Computed values

compound  symmetry  theory  remark  energy of mixing from MnAl3 and MnGa3 in the I4/mmm structure [meV/atom]
ordered MnAl0.5Ga2.5  C222  BLYP  doubtful: it includes the strain energy of another functional's geometry  0.432